Computed values

We ran DFT (PBEsol) on In3AlBi4 (space group Pm) and found that its volume is 36 Å³ per atom.
When Cs2SnI3Br (space group I4mm) is calculated with SevenNet-0 (machine-learned potential), the energy of formation is -1.3 eV per atom.
We ran DFT (PBEsol) on CoNiCu$_{8}$ (space group P2/m) and found that its volume is 11 Å³ per atom.
When MoRu$_{2}$Ni (space group P-6m2) (at 1.5 GPa) is calculated with WC, the density of states within about 0.2 eV of the Fermi level is 1.320 states/eV per atom and the mean Fermi velocity is 3.083 10⁵ m/s.
We ran r2SCAN+SOC on Nb2TaVC4 (space group R-3m) and found that its volume is 11 Å³ per atom.
We ran HSE06 hybrid DFT on MoPtS$_{3}$Te (space group P3m1) (remark: doubtful: it includes the strain energy of another functional's geometry) and found that its energy of formation is -0.4 eV per atom.
When Hf$_{2}$SnS$_{6}$ (space group P-3m1) (at 0.5 GPa) is calculated with r2SCAN+D3(BJ), the lowest optical phonon at the zone centre (negative if imaginary) is 21.56 cm⁻¹.
When Sc2CuPd (space group Fm-3m) is calculated with r2SCAN meta-GGA, the density of states within about 0.2 eV of the Fermi level is 0.673 states/eV per atom, the mean Fermi velocity is 5.423 10⁵ m/s, the Drude plasma energy (mean over directions) is 5.843 eV and the resistivity times mean free path, ρλ (mean over directions) is 8.584 10⁻¹⁶ Ω m².
When Ga3PSb2 (space group P3m1) is calculated with DFT (PBEsol) (remark: without LO-TO splitting), the top optical phonon is 339 cm⁻¹.
When Sn$_{2}$As$_{2}$STe$_{4}$ (space group P-3m1) is calculated with r2SCAN+rVV10, the hole mass (harmonic mean over directions) is 0.110 m_e.
When Na$_{2}$MoBr$_{6}$ (space group R-3) is calculated with r2SCAN+rVV10, the density is 4.041 g/cm³, the mean distance to the nearest neighbour is 2.632 Å, the lattice constant a is 7.033 Å, the lattice constant c is 17.89 Å and the mean distance from the Na site to its 6 nearest neighbours is 2.924 Å.
When ordered Cu$_{2}$ZnSiSe$_{2.5}$S$_{1.5}$ (space group P1) (strained +6.75% in shear between [001] and [100]) is calculated with r2SCAN meta-GGA (remark: without LO-TO splitting), the top optical phonon is 476 cm⁻¹.
When monoclinic tungstic oxide (space group P2$_{1}$/c) (at 5 GPa) is calculated with DFT (PBEsol), the calculated band gap is 2.0 eV. When WO3 (monoclinic, P21/c) at ambient pressure is measured, the band gap is 2.8 eV.
We ran vdW-DF3-opt2 on Ba$_{2}$Sr$_{2}$AsBiO (space group Imm2) and found that its mean electron mass is 0.21 electron masses.
We ran HSE03+SOC on Ta$_{3}$P$_{5}$ (space group Cmcm) and found that its volume is 17 Å³ per atom.
We ran SG4 on ordered In$_{0.5}$Al$_{0.5}$S (space group C2/c) (remark: doubtful: the gap is so narrow that the bands may be inverted) and found that its mean electron mass is 0.17 electron masses.
When dolomite-type BaB$_{2}$SnO$_{6}$ ((0001) biaxial strain, ε = -0.5%) is calculated with DFT (PBEsol), the lowest optical phonon at the zone centre (negative if imaginary) is 89.13 cm⁻¹, the mean electronic relative permittivity is 3.300, the long-wavelength refractive index (mean over directions) is 1.817 and the birefringence (extraordinary less ordinary index) is -0.117.
When LiAsN$_{2}$ (space group I-42d) is calculated with r2SCAN meta-GGA, the density is 4.205 g/cm³, the mean distance to the nearest neighbour is 1.867 Å, the lattice constant a is 4.703 Å, the lattice constant c is 7.847 Å and the mean distance from the As site to its 4 nearest neighbours is 1.794 Å.
We ran GW (G₀W₀@PBE) on YGa$_{4}$ScN$_{6}$ (space group P3m1) and found that its calculated band gap is 2.9 eV.
When ZnGaNO (space group Pca2$_{1}$) is calculated with DFT (PBEsol) (remark: doubtful), the static permittivity is 10.
When NbV$_{2}$Fe$_{3}$Ir$_{3}$Ni$_{3}$ (space group P-1) is calculated with DFT (PBEsol) (remark: doubtful), the density of states within about 0.4 eV of the Fermi level is 0.703 states/eV per atom, the spin polarisation near the Fermi level is -29.02 %, the shear modulus (Hill average) is 136.9 GPa, the Young's modulus (Hill average) is 348.1 GPa, the highest zone-centre vibration of the computed cell is 274.6 cm⁻¹ and the largest spin moment on one atom is 1.991 μB.
We ran mBEEF on Ba$_{3}$GeS$_{4}$O (space group R3m) and found that its energy of mixing from Ba3GeO5 and Ba3GeS5 in the P-43m structure is -4.631 meV/atom.
When In3SeS (space group P2/m) is calculated with N12, the volume is 26 Å³ per atom.
When Zr4W4Al3Ga (space group Amm2) is calculated with r2SCAN meta-GGA, the density of states within about 0.4 eV of the Fermi level is 0.461 states/eV per atom.